DFT results

detailed balance with unit sticking on rev-vdW-DF2 gives Al(C5H7O2)Cl2 adsorbed on Al-terminated Ni2Al3(10-11) (acac: acetylacetonate) (remark: this method missed its lab check on binding energies) a common logarithm of the desorption rate coefficient k_des in s⁻¹ at 200 °C of -10.5, a common logarithm of the desorption rate coefficient k_des in s⁻¹ at 300 °C of -5.3 and a common logarithm of the desorption rate coefficient k_des in s⁻¹ at 400 °C of -1.7.
detailed balance with unit sticking on rev-vdW-DF2 gives Al(EtCp)(CH3)2 adsorbed on Al/Ru-terminated RuAl(110) (remark: this method missed its lab check on binding energies; an adsorbate's ring lies on the surface, and has nearly left its metal) a common logarithm of the desorption rate coefficient k_des in s⁻¹ at 200 °C of -12.6, a common logarithm of the desorption rate coefficient k_des in s⁻¹ at 300 °C of -6.7 and a common logarithm of the desorption rate coefficient k_des in s⁻¹ at 400 °C of -2.6.
detailed balance with unit sticking on r2SCAN+rVV10//rev-vdW-DF2 gives vtms adsorbed on Al/Cu-terminated η2-CuAl(001) (axes b < c < a) (vtms: vinyltrimethylsilane, SiC5H12) (remark: the same calculation in rev-vdW-DF2 missed its lab check on binding energies) a common logarithm of the desorption rate coefficient k_des in s⁻¹ at 200 °C of 0.7, a common logarithm of the desorption rate coefficient k_des in s⁻¹ at 300 °C of 3.7 and a common logarithm of the desorption rate coefficient k_des in s⁻¹ at 400 °C of 5.8.
detailed balance with unit sticking on rev-vdW-DF2 gives Al(CH3CH(CH2)CH3)2Br on Al-terminated D0_23 ZrAl3(110) (remark: this method missed its lab check on binding energies; some starts fell apart, so it may be short-lived) a common logarithm of the desorption rate coefficient k_des in s⁻¹ at 200 °C of 1.0, a common logarithm of the desorption rate coefficient k_des in s⁻¹ at 300 °C of 4.1 and a common logarithm of the desorption rate coefficient k_des in s⁻¹ at 400 °C of 6.3.
detailed balance with unit sticking on rev-vdW-DF2 gives Cu(hfac)(vtms) adsorbed on Al/Cu-terminated θ-CuAl2(101) (hfac: hexafluoroacetylacetonate, vtms: vinyltrimethylsilane, SiC5H12) (remark: this method missed its lab check on binding energies; some starts fell apart, so it may be short-lived) a common logarithm of the desorption rate coefficient k_des in s⁻¹ at 200 °C of -4.1, a common logarithm of the desorption rate coefficient k_des in s⁻¹ at 300 °C of -0.2 and a common logarithm of the desorption rate coefficient k_des in s⁻¹ at 400 °C of 2.5.
detailed balance with unit sticking on RPBE//rev-vdW-DF2 predicts that SiBr2I2 adsorbed on the Si-terminated Mo5Si3(110) surface (remark: the same calculation in rev-vdW-DF2 missed its lab check on binding energies) has a common logarithm of the desorption rate coefficient k_des in s⁻¹ at 200 °C of 12.0, a common logarithm of the desorption rate coefficient k_des in s⁻¹ at 300 °C of 12.9 and a common logarithm of the desorption rate coefficient k_des in s⁻¹ at 400 °C of 13.6.
detailed balance with unit sticking on rev-vdW-DF2 predicts that adsorbed acacH on Ir(100) (Hacac: acetylacetone (enol)) (remark: this method missed its lab check on binding energies) has a common logarithm of the desorption rate coefficient k_des in s⁻¹ at 200 °C of -3.6, a common logarithm of the desorption rate coefficient k_des in s⁻¹ at 300 °C of 0.5 and a common logarithm of the desorption rate coefficient k_des in s⁻¹ at 400 °C of 3.4.